First-principles data

Crystal; Space group; Functional; Result
PuP₂IO₈; C2/m; DFT (r2SCAN); "m_e* (DOS) 22 m_e; effective conduction band density of states (300 K) 2.5e+21 cm⁻³; gap to the next-higher conduction band in the same spin channel 1.10 eV; effective hole mass 9.1 m_e; density of states effective mass of holes 7.4 m_e; effective density of states for holes at T = 300 K 5e+20 cm⁻³"
V₄Zn₂O₉; P1̄; r2SCAN+U; "m_e* (DOS) 4.9 m_e; effective conduction band density of states (300 K) 2.7e+20 cm⁻³; gap to the next-higher conduction band in the same spin channel 0.01 eV; separation between the spin-up and spin-down conduction band minima 1.22 eV; effective hole mass 2.4 m_e; density of states effective mass of holes 2.5 m_e"
ScPaS3; Cmcm; DFT (r2SCAN); "m_e* (DOS) 5.1 m_e; effective conduction band density of states (300 K) 2.9e+20 cm⁻³; gap to the next-higher conduction band in the same spin channel 0.03 eV; effective hole mass 3.9 m_e; density of states effective mass of holes 7.6 m_e; effective density of states for holes at T = 300 K 5.3e+20 cm⁻³"
HgBiCsCl₆; P312; r2SCAN+rVV10; "m_e* (DOS) 1.2 m_e; effective conduction band density of states (300 K) 3.3e+19 cm⁻³; CB1–CB2 separation 1.16 eV; effective hole mass 30 m_e; density of states effective mass of holes 23 m_e; effective density of states for holes at T = 300 K 2.8e+21 cm⁻³"
AgAlCr4Se8; F-43m; DFT (r2SCAN); "m_e* (DOS) 0.46 m_e; effective conduction band density of states (300 K) 7.8e+18 cm⁻³; gap to the next-higher conduction band in the same spin channel 0.03 eV; separation between the spin-up and spin-down conduction band minima 0.03 eV; effective hole mass 1.7 m_e; density of states effective mass of holes 3.1 m_e"
K2MgPd2O6; C2/m; DFT (r2SCAN); "m_e* (DOS) 4.2 m_e; effective conduction band density of states (300 K) 2.2e+20 cm⁻³; CB1–CB2 separation 0.35 eV; effective hole mass 2.2 m_e; density of states effective mass of holes 3.0 m_e; effective density of states for holes at T = 300 K 1.3e+20 cm⁻³"
C₁₆H₂₀O₂P₂; P2₁/c; r2SCAN+rVV10; "m_e* (DOS) 9.2 m_e; effective conduction band density of states (300 K) 7e+20 cm⁻³; CB1–CB2 separation 0.00 eV; effective hole mass 5.4 m_e; density of states effective mass of holes 6.2 m_e; effective density of states for holes at T = 300 K 3.9e+20 cm⁻³"
Ni₂BaRb₃F₉; P3̄m1; r2SCAN+U; "m_e* (DOS) 13 m_e; effective conduction band density of states (300 K) 1.2e+21 cm⁻³; gap to the next-higher conduction band in the same spin channel 0.05 eV; density of states effective mass of holes 44 m_e; effective density of states for holes at T = 300 K 7.3e+21 cm⁻³; energy separation to the next valence band of the same spin 0.00 eV"
SrCsAsS₄; P2₁/m; r2SCAN+rVV10; "m_e* (DOS) 0.87 m_e; effective conduction band density of states (300 K) 2e+19 cm⁻³; CB1–CB2 separation 0.25 eV; effective hole mass 1.4 m_e; density of states effective mass of holes 4.4 m_e; effective density of states for holes at T = 300 K 2.3e+20 cm⁻³"
MnFe₃P₄O₁₆; Pm; r2SCAN+U; "m_e* (DOS) 3.2 m_e; effective conduction band density of states (300 K) 1.4e+20 cm⁻³; gap to the next-higher conduction band in the same spin channel 0.68 eV; effective hole mass 1.7 m_e; density of states effective mass of holes 2.5 m_e; effective density of states for holes at T = 300 K 9.7e+19 cm⁻³"
InScTl₂O₆; R3; DFT (r2SCAN); "m_e* (DOS) 0.26 m_e; effective conduction band density of states (300 K) 3.4e+18 cm⁻³; CB1–CB2 separation 2.52 eV; effective hole mass 3.4 m_e; density of states effective mass of holes 11 m_e; effective density of states for holes at T = 300 K 9e+20 cm⁻³"
Ag₂KPSe₃S; Cm; r2SCAN+rVV10; "m_e* (DOS) 0.21 m_e; effective conduction band density of states (300 K) 2.4e+18 cm⁻³; CB1–CB2 separation 1.88 eV; effective hole mass 0.49 m_e; density of states effective mass of holes 0.48 m_e; effective density of states for holes at T = 300 K 8.3e+18 cm⁻³"